PBE run on wurtzite ZnS in P6₃mc, No. 186, phosphorus dopant on a sulfur site, 12.5% P doping (remark: doubtful) finished: total spin moment per cell = 0.092 Bohr magnetons, maximum local spin moment = 0.020 Bohr magnetons
optB88-vdW run on rhombohedral ordered Mg₀.₈Zn₀.₂O in R3̄m, No. 166, gold dopant on a zinc site, 1 out of 4 finished: total spin moment per cell = 1 Bohr magnetons, maximum local spin moment = 0.474 Bohr magnetons
r2SCAN run on trigonal Al₃As₂Sb in P3m1, No. 156, neutral missing antimony atom (site 2 of 2), 36-atom simulation cell (remark: doubtful: the moment doesn't fit the electron count, so bands are partly filled on this k-mesh) finished: total spin moment per cell = 0.896 Bohr magnetons, maximum local spin moment = 0.069 Bohr magnetons
RPBE run on ScInGa2O6 in R3, Pb substituting for In, 1 in 4 finished: total spin moment per cell = 0.992 Bohr magnetons, maximum local spin moment = 0.243 Bohr magnetons
r²SCAN+rVV10 run on hexagonal MnTaSe₂Te₂ in P6̄m2, No. 187, lead dopant on a manganese site, 1 out of 4 (remark: not the ground state; doubtful) finished: total spin moment per cell = 9.332 Bohr magnetons
PBEsol run on tetragonal ordered Ge₀.₅Si₀.₅C in P4̄m2, No. 115, gallium dopant on a germanium site, 1 out of 8 (remark: doubtful) finished: total spin moment per cell = 0.252 Bohr magnetons, maximum local spin moment = 0.015 Bohr magnetons
PBE run on HfSeS in P3m1, Ga substituting for Hf (site 1 of 2), 1 in 8 (remark: doubtful) finished: total spin moment per cell = 0.429 Bohr magnetons, maximum local spin moment = 0.096 Bohr magnetons
AM05 run on SiO2 in I-4m2, Bi substituting for Si (site 2 of 2), 20% Bi finished: total spin moment per cell = 1 Bohr magnetons, maximum local spin moment = 0.232 Bohr magnetons
r2SCAN run on trigonal GaAl₂N₃ in P3̄m1, No. 164, neutral nitrogen interstitial, 24-atom simulation cell finished: total spin moment per cell = 1 Bohr magnetons, maximum local spin moment = 0.223 Bohr magnetons
PBEsol run on orthorhombic perovskite BaTiO₃, vanadium dopant on a titanium site, 1 out of 6 finished: total spin moment per cell = 0.999 Bohr magnetons, maximum local spin moment = 0.722 Bohr magnetons
PBEsol run on monoclinic Pb₄S₂SeTe in P2/m, No. 10, neutral lead-on-sulfur antisite defect (site 1 of 2), 32-atom simulation cell (remark: doubtful: the moment doesn't fit the electron count, so bands are partly filled on this k-mesh) finished: total spin moment per cell = 1.788 Bohr magnetons, maximum local spin moment = 0.637 Bohr magnetons
PBEsol run on β-NaFeO2-type MgSiN₂, antimony dopant on a silicon site, 1 out of 8 finished: total spin moment per cell = 0.999 Bohr magnetons, maximum local spin moment = 0.177 Bohr magnetons
PBE run on Cu2O in Pn-3m, neutral F interstitial, 24-atom cell (remark: doubtful: the moment doesn't fit the electron count, so bands are partly filled on this k-mesh) finished: total spin moment per cell = 0.713 Bohr magnetons, maximum local spin moment = 0.087 Bohr magnetons
TPSS run on monoclinic Ti₃N₂O₃ in Cm, No. 8, niobium dopant on a titanium site (site 5 of 6), 16.7% Nb doping (remark: doubtful) finished: total spin moment per cell = 0.356 Bohr magnetons, maximum local spin moment = 0.100 Bohr magnetons
PBE run on rhombohedral InGaAl₂O₆ in R3, No. 146, neutral missing gallium atom, 40-atom simulation cell finished: total spin moment per cell = 2.998 Bohr magnetons, maximum local spin moment = 0.394 Bohr magnetons
PBEsol run on rhombohedral ordered Sc₀.₆Al₀.₄N in R3̄m, No. 166, neutral missing scandium atom (site 1 of 2), 40-atom simulation cell (remark: doubtful: the moment doesn't fit the electron count, so bands are partly filled on this k-mesh) finished: total spin moment per cell = 1.112 Bohr magnetons, maximum local spin moment = 0.144 Bohr magnetons
r2SCAN run on rutile GeO₂ in P4₂/mnm, No. 136, phosphorus dopant on an oxygen site, 6.25% P doping finished: total spin moment per cell = 1 Bohr magnetons, maximum local spin moment = 0.436 Bohr magnetons
PBE run on rock-salt BaTe in Fm-3m, neutral Te vacancy, 32-atom cell (remark: doubtful: the moment doesn't fit the electron count, so bands are partly filled on this k-mesh) finished: total spin moment per cell = 0.750 Bohr magnetons, maximum local spin moment = 0.008 Bohr magnetons
PW91 run on cubic CaMgFeH₆ in F4̄3m, No. 216, indium dopant on an iron site, 1 out of 4 (remark: doubtful) finished: total spin moment per cell = 0.407 Bohr magnetons, maximum local spin moment = 0.096 Bohr magnetons
PBE+D3(BJ) run on trigonal Al₃NP₂ in P3m1, No. 156, germanium dopant on a nitrogen site, 1 out of 4 finished: total spin moment per cell = 0.943 Bohr magnetons, maximum local spin moment = 0.442 Bohr magnetons
vdW-DF run on rhombohedral InFeO₃ in R32, No. 155, cobalt dopant on an iron site, 1 out of 8 finished: total spin moment per cell = 1 Bohr magnetons, maximum local spin moment = 3.805 Bohr magnetons
LAK run on rhombohedral ordered Ga₀.₅Al₀.₅N in R3m, No. 160, neutral missing nitrogen atom (next to 3 Al and 1 Ga), 28-atom simulation cell finished: total spin moment per cell = 1 Bohr magnetons, maximum local spin moment = 0.221 Bohr magnetons
r2SCAN run on orthorhombic MgInAlO₄ in Imma, No. 74, neutral missing magnesium atom, 28-atom simulation cell finished: total spin moment per cell = 2 Bohr magnetons, maximum local spin moment = 0.441 Bohr magnetons
LDA run on BPS4 in I222, neutral P-on-S antisite, under +2.4% of biaxial strain in the (001) plane, 36-atom cell finished: total spin moment per cell = 1 Bohr magnetons, maximum local spin moment = 0.698 Bohr magnetons
PBEsol+D3(BJ) run on tetragonal SrCu₂O₂ in I4₁/amd, No. 141, nitrogen dopant on an oxygen site, 12.5% N doping finished: total spin moment per cell = 0.925 Bohr magnetons, maximum local spin moment = 0.195 Bohr magnetons
PBEsol run on rhombohedral GaAlO₃ in R32, No. 155, germanium dopant on a gallium site, 12.5% Ge doping finished: total spin moment per cell = 0.925 Bohr magnetons, maximum local spin moment = 0.309 Bohr magnetons
r2SCAN run on cubic Sr₂TiGeO₆ in Fm3̄m, No. 225, nitrogen dopant on an oxygen site, 1 out of 24 finished: total spin moment per cell = 1 Bohr magnetons, maximum local spin moment = 0.491 Bohr magnetons
PBE run on HfO2 in Pca21, neutral Hf vacancy, 24-atom cell finished: total spin moment per cell = 4 Bohr magnetons, maximum local spin moment = 0.720 Bohr magnetons
TASK run on tetragonal Sr₂H₂ClBr in P4mm, No. 99, neutral bromine interstitial, 24-atom simulation cell finished: total spin moment per cell = 1 Bohr magnetons, maximum local spin moment = 0.185 Bohr magnetons
r²SCAN+D3(BJ) run on hexagonal ScIn₂AlO₆ in P6̄m2, No. 187, nitrogen dopant on an oxygen site (next to 3 Al), 1 out of 18 finished: total spin moment per cell = 1 Bohr magnetons, maximum local spin moment = 0.646 Bohr magnetons
PBE run on rhombohedral LiBiF₆ in R3̄, No. 148, molybdenum dopant on a bismuth site, 1 out of 4 finished: total spin moment per cell = 0.922 Bohr magnetons, maximum local spin moment = 0.274 Bohr magnetons
WC run on trigonal Ga₅AlP₄As₂ in P3m1, No. 156, neutral missing gallium atom (site 2 of 5), 36-atom simulation cell (remark: doubtful) finished: total spin moment per cell = 0.123 Bohr magnetons, maximum local spin moment = 0.024 Bohr magnetons